Computed values

According to DD-PBE0 on HSE06 geometries, Cu on Zn's site next to interstitial H in wurtzite ZnO (P63mc) (charge +1, spin 1/2, about Cs symmetry, nucleus: Zn with 4 O at 1.96 to 2.02 Å, 3.04 Å from the atom with the most spin, mean of 2 alike) (remark: the isotropic part lacks core polarization) has an isotropic hyperfine coupling constant of ⁶⁷Zn of -2.25 MHz and an axial hyperfine parameter b(⁶⁷Zn) (where A∥ = a + 2b) of -0.23 MHz.